Calculated properties

the aqueous reaction HF + SiHF2(GeH3) → SiF3(GeH3) + H2, undissociated molecules at 1 mol/L in pure water, no explicit solvent by LC-ωPBE-D3(BJ)/SMD//B3LYP-D4 (remark: checked against only a few measurements; the continuum hydrates HF too weakly) => reaction Gibbs energy ΔrG at 25 °C -115.3 kJ mol⁻¹
the aqueous reaction H2O2 + GeH2(GeH3)2 → GeH(OOH)(GeH3)2 + H2, undissociated molecules at 1 mol/L in pure water, no explicit solvent by ωB97M-V/SMD//B3LYP-D4 (remark: checked against only a few measurements) => reaction Gibbs energy ΔrG at 25 °C 10.5 kJ mol⁻¹, electronic reaction energy 11.8 kJ mol⁻¹
aqueous reaction HF + H6N2O2Si2 (SMILES O[Si]1(O)N[SiH2]N1) → SiF(OH)2(NHSiH2NH2), solutes in molecular (undissociated) form, 1 M in pure water, implicit solvation only by PBE0-D3(BJ)/SMD//B3LYP-D4 (remark: checked against only a few measurements; the continuum hydrates HF too weakly) => reaction Gibbs energy ΔrG at 25 °C -125.9 kJ mol⁻¹
the aqueous reaction H2O2 + Sn(OH)3(OSi(OH)3) → Sn(OH)3(OOH) + Si(OH)4, undissociated molecules at 1 mol/L in pure water, no explicit solvent by LC-ωPBE-D3(BJ)/SMD//B3LYP-D4 (remark: checked against only a few measurements) => reaction Gibbs energy ΔrG at 25 °C 18.1 kJ mol⁻¹
the aqueous reaction HCl + Si2H6 → SiH3Cl + SiH4, undissociated molecules at 1 mol/L in pure water, no explicit solvent by PBE0-D3(BJ)/SMD//B3LYP-D4 (remark: checked against only a few measurements) => reaction Gibbs energy ΔrG at 25 °C -73.9 kJ mol⁻¹
the aqueous reaction H3PO4 + GeH2(SiH3)2 → P(O)(OH)2(OGeH2SiH3) + SiH4, undissociated molecules at 1 mol/L in pure water, no explicit solvent by DLPNO-CCSD(T)/CBS//B3LYP-D4 plus ωB97M-V/SMD solvation (remark: checked against only a few measurements) => reaction Gibbs energy ΔrG at 25 °C -10.5 kJ mol⁻¹
reaction in water with reactants H2SO4 and Si(OH)3(OSiF3) and products SiF3(OS(O)2(OH)) and Si(OH)4, solutes in molecular (undissociated) form, 1 M in pure water, implicit solvation only by LC-ωPBE-D3(BJ)/SMD//B3LYP-D4 (remark: checked against only a few measurements) => reaction Gibbs energy ΔrG at 25 °C 50.3 kJ mol⁻¹
the aqueous reaction HBr + W(O)2(OH)(OW(O)2(OH)) → W(O)2Br(OH) + W(O)2(OH)2, undissociated molecules at 1 mol/L in pure water, no explicit solvent by LC-ωPBE-D3(BJ)/SMD//B3LYP-D4 (remark: checked against only a few measurements) => reaction Gibbs energy ΔrG at 25 °C 3.7 kJ mol⁻¹
the aqueous reaction NH3 + GeH2(GeH3)2 → H2 + GeH(NH2)(GeH3)2, undissociated molecules at 1 mol/L in pure water, no explicit solvent by ωB97M-V/C-PCM//B3LYP-D4 (remark: checked against only a few measurements) => reaction Gibbs energy ΔrG at 25 °C 32.9 kJ mol⁻¹
the aqueous reaction H2O2 + [B(OH)4]⁻ → H2O + [B(OH)3(OOH)]⁻, undissociated molecules at 1 mol/L in pure water, no explicit solvent by ωB97M-V/SMD//B3LYP-D4 (remark: checked against only a few measurements) => reaction Gibbs energy ΔrG at 25 °C -12.8 kJ mol⁻¹, electronic reaction energy -23.8 kJ mol⁻¹
the aqueous reaction Cl2 + Ga(OH)2(PH2)(H2O) → PH2Cl + GaCl(OH)2(H2O), undissociated molecules at 1 mol/L in pure water, no explicit solvent by ωB97M-V/SMD//B3LYP-D4 (remark: checked against only a few measurements) => reaction Gibbs energy ΔrG at 25 °C -270.4 kJ mol⁻¹, electronic reaction energy -270.0 kJ mol⁻¹
aqueous substitution reaction between H3PO4 and Zr(OH)3(OZr(OH)3) yielding Zr(OH)3(OP(O)(OH)2) and Zr(OH)4, solutes in molecular (undissociated) form, 1 M in pure water, implicit solvation only by LC-ωPBE-D3(BJ)/SMD//B3LYP-D4 (remark: checked against only a few measurements) => reaction Gibbs energy ΔrG at 25 °C -23.1 kJ mol⁻¹